## ferroelectric orthorhombic hafnium dioxide, complex formed by Hf-site Mg and Hf-site Y (MgHf–YHf)
PBE0 results
remark: the host may rearrange around Mg_Hf(+1)
binding energy of the complex (isolated defects minus complex) for (Mg_Hf-Y_Hf) (q = 0) formed from Mg_Hf (q = +1) + Y_Hf (q = -1): 0.90 eV